FePd2Ge2 (space group Pmma) | PBE | net spin moment 0.0 μB per atom